Calculated properties

Q: What does RPBE//r2SCAN+rVV10 give for the etch step (*O)SiF3 + HF(g) + MeOH(g) → *OH + CH3OH(g) + SiF4(g) (HF breaking the last Si-O back bond, with MeOH as the proton's relay; once the site has reacted with 2 HF) on a-SiO₂ surface with OH coverage of 4.1 nm⁻² (at the silicon atom originally bound to fluorine at 1.56, 1.57 and 1.57 Å and to oxygen at 1.60 Å, with the 1.60 Å bond being cleaved, 1.45 nm² slab model) (remark: r2SCAN+rVV10 missed its lab check on barriers; a higher saddle may lie on the way; a lower path may exist; one patch of a glass that a learned potential made; one site of one small amorphous model; the saddle covers only a later part of the step; the surface is metastable, as it has a lower form)?
A: The reaction barrier relative to the initial structure of the pathway is 0.82 eV and the energy of the transition state with respect to the infinitely separated reactants is 0.36 eV.

Q: What does rev-vdW-DF2//r2SCAN+rVV10 give for the reaction NH2* + H2S → SH* + NH3 (surface group's replacement) on amorphous Si2N2O with 1.7 NH2, 3.4 OH and 3.4 NH per nm² (1.18 nm² supercell) (remark: not checked against measurements; a higher saddle may lie on the way; its edge-sharing tetrahedra may be unusually reactive; one patch of a glass that a learned potential made)?
A: The energy barrier relative to the adsorbed reactants is 0.47 eV and the barrier height measured from the separated reactants is 0.06 eV.

Q: What does HSE06-D3(BJ)//r2SCAN+rVV10 give for the reaction H2(g) + F* → H* + HF(g) (exchange with a surface group; the two bonds swap partners) at a surface Ge atom on fluorine-covered germanium (001) 2×1 surface (2.56 nm² surface cell) (remark: not checked against measurements)?
A: The activation barrier relative to the adsorbed state is 1.54 eV, the E_TS − E(separated reactants) is 1.44 eV, the energy barrier of the reverse surface reaction, from adsorbed products is 1.94 eV and the effective energy barrier including the desorption step (largest climb from any state to any later state) is 1.54 eV.

Task: estimate the ωB97M-V//r2SCAN+rVV10 result for the etch step CH2F2(g) → CH2F (on 1 P) + F (on 1 In) (CH2F2 breaking its C-F bond) on InP (110) surface, no adsorbates (1.47 nm² surface cell) (remark: not checked against measurements).
Answer: activation barrier relative to the adsorbed state 1.14 eV, E_TS − E_separated reactants 0.71 eV, energy barrier for the back reaction 1.78 eV and maximum energy climb along the reaction path, from any state to a later one 1.14 eV

Task: estimate the r2SCAN+rVV10 result for the reaction SiHCl3(g) → SiCl3* + H* (dissociative adsorption; SiCl3 goes to the Sn atom and H to the Ge atom) at the two atoms of one dimer (bare Ge and bare Sn) on otherwise H-covered Ge(001)-2×1 (2.56 nm² cell) (remark: this method missed its lab check on barriers).
Answer: activation barrier relative to the adsorbed state 0.77 eV, E_TS − E(separated reactants) 0.33 eV, activation energy for the back reaction 1.87 eV and overall barrier height, largest energy difference between any state and a later, higher one 0.77 eV

Task: estimate the rev-vdW-DF2 on r2SCAN+rVV10 geometries result for the reaction Ca-O + NH3 → Ca-NH2 + H-O of one molecule with one Ca-O bond in CaMgSi₂O₆ with an amorphous structure (at the bond with the lowest-energy activated complex found) (remark: barely checked against measurements; a learned potential made the glass; probably about 0.2 eV too low, to judge by coupled cluster on molecules; the search is unsure in glasses with a metal; the attacked bond doesn't fully break; includes the molecule's move from another atom, where it may react more easily).
Answer: activation energy relative to the molecule's lowest-energy state next to the bond 1.10 eV

Task: estimate the r2SCAN+rVV10 result for the reaction O-H* + ZnEt2 → O-ZnEt* + C2H6 (first ligand exchange) on Si0.5Ge0.5(100), with OH on each dimer's Si and H on its Ge, on alternate sides of the row (1.22 nm² cell) (remark: this method missed its lab check on barriers; one random arrangement of the alloy).
Answer: activation barrier relative to the adsorbed state 0.81 eV, E_TS − E(separated reactants) -0.03 eV, energy barrier of the reverse surface reaction, from adsorbed products 1.69 eV and effective energy barrier including the desorption step (largest climb from any state to any later state) 0.81 eV

Q: What does r2SCAN+rVV10 give for the ligand transfer F* + BCl3 → Cl* + BFCl2, which hands Cl to a top Zr atom (originally bonded to 5 F and 3 O; already with 1 Cl in place of as many F) on fluorine-terminated m-ZrO₂(1̄11) with a F surface density of 18.0 nm⁻² (1.33 nm² surface cell) (remark: this method missed its lab check on barriers; a lower path may exist; a surface atom is also pulled from its site; the starting surface has a lower form; the surface is metastable, as it has a lower form)?
A: The activation barrier relative to the adsorbed state is 0.93 eV, the E_TS − E_separated reactants is 0.49 eV, the transition-state energy relative to the adsorbed products is 0.59 eV and the overall activation barrier including product desorption (maximum energy increase from any state to a subsequent one) is 0.93 eV.

Task: estimate the HSE06-D3(BJ)//r2SCAN+rVV10 result for the ligand transfer F* + Zn(C2H5)2 → C2H5* + ZnF(C2H5), which hands C2H5 to a top Al atom (originally bonded to 5 F) on 5-fold site of α-AlF₃(011̄2) (1.92 nm² surface cell) (remark: r2SCAN+rVV10 missed its lab check on barriers; a lower path may exist).
Answer: activation barrier relative to the adsorbed state 0.67 eV, E_TS − E_separated reactants -0.55 eV and transition-state energy relative to the adsorbed products 0.05 eV

Task: estimate the r2SCAN+rVV10 result for the ligand transfer F* + TiCl4 → Cl* + TiFCl3, which hands Cl to a top Zr atom (originally bonded to 6 F) on β-ZrF4(-111) (1.80 nm² cell) (remark: this method missed its lab check on barriers; a higher saddle may lie on the way).
Answer: activation barrier relative to the adsorbed state 0.24 eV, E_TS − E_separated reactants -0.27 eV, transition-state energy relative to the adsorbed products 0.41 eV and overall activation barrier including product desorption (maximum energy increase from any state to a subsequent one) 0.74 eV

Q: What does r2SCAN on r2SCAN+rVV10 geometries give for the reaction Nb-O + CH3OH → Nb-OCH3 + H-O of one molecule with one Nb-O bond in Nb₂O₅ with an amorphous structure (one bond chosen as representative, 1.83 Å long, coordination 5 O at the attacked Nb and 2 Nb at the leaving O, angle at that O 136°) (remark: barely checked against measurements; a learned potential made the glass; other bonds change too; probably about 0.2 eV too low, to judge by coupled cluster on molecules; the search is unsure in glasses with a metal; includes the molecule's move from another atom, where it may react more easily; the attacked bond doesn't fully break; the search may have missed a lower form)?
A: The activation energy relative to the molecule's lowest-energy state next to the bond is 0.97 eV.

Task: estimate the rev-vdW-DF2//r2SCAN+rVV10 result for the reaction Si-H* + BCl3 → Si-Cl* + BHCl2 (ligand's swap with surface hydrogen) on H-terminated Si(100)-(2×1) with one H per dimer atom (1.18 nm² supercell) (remark: not checked against measurements).
Answer: energy barrier relative to the adsorbed reactants 0.53 eV, barrier height measured from the separated reactants 0.24 eV, reverse energy barrier from the product state before desorption 0.58 eV and overall E_a (max. rise from any state to a later state, incl. desorption) 0.53 eV